First-principles data

| formula | symmetry | method | calculated electronic band gap [eV] |
|---|---|---|---|
| Mn₄FeGe | Cmmm | r2SCAN | 0.00 |
| LiEuVF₆ | C2/c | HSE06 | 0.30 |
| Ba8W3Re2O24 | R-3m | HSE06 | 0.39 |
| Cs₂LiAsO₄ | Cmc2₁ | HSE06 | 5.82 |
| AgPSe₃ | C2/m | HSE06 | 1.53 |
| eta-Zr₄Cu₂O | - | r2SCAN | 0.00 |
| Au2Al2SeS3 | C2 | HSE06 | 2.70 |
| SrFeOSe | Pnma | HSE06 | 2.74 |